α-Al2O3 in R-3c, interstitial Pd, in the lowest form on its migration path by PBEsol (remark: not checked against measurements) -> lowest eigenvalue of the elastic dipole tensor in charge state 0 (positive for lattice expansion) 23.2 eV, intermediate principal elastic dipole component, charge 0 (sign convention: positive = expansive) 27.4 eV, highest principal component of the elastic dipole tensor, P_max (charge state 0, positive for expansion of the host) 32.3 eV
monoclinic ZrO2 in P21/c, Ge on Zr's site, in its lowest form at each charge by r2SCAN (remark: not checked against measurements) -> min eig(P_ij), elastic dipole tensor, q = -2, E_F − E_VBM = 0 (positive for expansion) 7.4 eV, intermediate principal value of the elastic dipole tensor (positive = expansive) for charge state -2, Fermi level at the VBM 9.1 eV, P_max(q = -2, E_F = E_VBM), largest eigenvalue of the elastic dipole tensor (positive = expansion) 17.9 eV
rhombohedral LaAlO3 in R-3c, vacancy of Al next to a vacancy of O, in its lowest form at each charge by r2SCAN (remark: rough, as the host's stress is far from linear; not checked against measurements) -> min eig(P_ij), elastic dipole tensor, q = -1, E_F − E_VBM = 0 (positive for expansion) 1.0 eV, intermediate principal value of the elastic dipole tensor (positive = expansive) for charge state -1, Fermi level at the VBM 4.6 eV, P_max(q = -1, E_F = E_VBM), largest eigenvalue of the elastic dipole tensor (positive = expansion) 7.7 eV
α-quartz silica, F-F pair (F_{i}–F_{O}), most stable configuration of each charge state by DD-r²SCAN (remark: the pair may not be bound; not checked against measurements) -> min eig(P_ij), elastic dipole tensor, q = -2, E_F − E_VBM = 0 (positive for expansion) 2.4 eV, intermediate principal value of the elastic dipole tensor (positive = expansive) for charge state -2, Fermi level at the VBM 4.9 eV, P_max(q = -2, E_F = E_VBM), largest eigenvalue of the elastic dipole tensor (positive = expansion) 7.0 eV
gallium phosphide, N interstitial defect (N_{i}), lowest-energy structure on the migration pathway by PBEsol (remark: not checked against measurements) -> min eig(P_ij), elastic dipole tensor, q = -1, E_F − E_VBM = 0 (positive for expansion) -0.5 eV, intermediate principal value of the elastic dipole tensor (positive = expansive) for charge state -1, Fermi level at the VBM 3.3 eV, P_max(q = -1, E_F = E_VBM), largest eigenvalue of the elastic dipole tensor (positive = expansion) 11.4 eV
diamond cubic Si in Fd-3m, interstitial Sc, in its lowest form at each charge by DD-r²SCAN -> min eig(P_ij), elastic dipole tensor, q = +2, E_F − E_VBM = 0 (positive for expansion) 9.6 eV, intermediate principal value of the elastic dipole tensor (positive = expansive) for charge state +2, Fermi level at the VBM 10.2 eV, P_max(q = +2, E_F = E_VBM), largest eigenvalue of the elastic dipole tensor (positive = expansion) 10.2 eV
indium phosphide, Cu-for-In substitution (Cu_{In}), most stable configuration of each charge state by r2SCAN -> lowest eigenvalue of the elastic dipole tensor in charge state 0 (positive for lattice expansion) -9.4 eV, intermediate principal elastic dipole component, charge 0 (sign convention: positive = expansive) -9.1 eV, highest principal component of the elastic dipole tensor, P_max (charge state 0, positive for expansion of the host) -5.1 eV
beta-silicon nitride in P6_3/m, no. 176, O interstitial defect (O_{i}), most stable configuration of each charge state by DD-r²SCAN (remark: the supercell may bias an open shell's anisotropy; not checked against measurements) -> min eig(P_ij), elastic dipole tensor, q = +1, E_F − E_VBM = 0 (positive for expansion) 7.3 eV, intermediate principal value of the elastic dipole tensor (positive = expansive) for charge state +1, Fermi level at the VBM 16.4 eV, P_max(q = +1, E_F = E_VBM), largest eigenvalue of the elastic dipole tensor (positive = expansion) 27.2 eV
ordered Hf0.5Zr0.5O2 in Pc, no. 7, H-vacancy pair (H_{i}–V_{Hf}), ordered alloy, lowest-energy configuration for each charge state by HSE06 (remark: not checked against measurements) -> min eig(P_ij), elastic dipole tensor, q = -3, E_F − E_VBM = 0 (positive for expansion) 3.2 eV, intermediate principal value of the elastic dipole tensor (positive = expansive) for charge state -3, Fermi level at the VBM 12.4 eV, P_max(q = -3, E_F = E_VBM), largest eigenvalue of the elastic dipole tensor (positive = expansion) 14.4 eV
aluminum nitride, Zn interstitial defect (Zn_{i}), lowest-energy structure on the migration pathway by r2SCAN (remark: a rival form or path lies close; not checked against measurements) -> lowest eigenvalue of the elastic dipole tensor in charge state 0 (positive for lattice expansion) 12.6 eV, intermediate principal elastic dipole component, charge 0 (sign convention: positive = expansive) 20.0 eV, highest principal component of the elastic dipole tensor, P_max (charge state 0, positive for expansion of the host) 34.4 eV
zinc-blende ZnS in F-43m, interstitial H next to interstitial H, in its lowest form at each charge by HSE06 (remark: not checked against measurements) -> lowest eigenvalue of the elastic dipole tensor in charge state 0 (positive for lattice expansion) 2.7 eV, intermediate principal elastic dipole component, charge 0 (sign convention: positive = expansive) 3.3 eV, highest principal component of the elastic dipole tensor, P_max (charge state 0, positive for expansion of the host) 3.3 eV
α-molybdenum disilicide, Sb-for-Mo substitution (Sb_{Mo}) by r2SCAN (remark: not checked against measurements) -> lowest eigenvalue of the elastic dipole tensor (positive for lattice expansion) 12.9 eV, intermediate principal elastic dipole component (sign convention: positive = expansive) 23.8 eV, largest eigenvalue of the defect force-dipole tensor (positive when the defect expands the lattice) 23.8 eV